DFT results

Au4In3Sb3 [P3m1], -2% biaxial strain in the (0001) plane by r2SCAN -> computed VBM–CBM gap 0.0 eV
C2HfIn2V3 [P3m1, No. 156] by optB86b-vdW -> computed VBM–CBM gap 0.0 eV
SnTe4Y2 [P-1, No. 2], C2/m ordering by PBE0 -> computed VBM–CBM gap 1.5 eV
CoHfNiSi3 [R3m, No. 160] by WC -> computed VBM–CBM gap 0.0 eV